DFT results

monoclinic HfO2 [P21/c], interstitial Ta / DD-RSH-CAM / nearest-neighbour Ta–O distance, charge state -1: 2.08 Å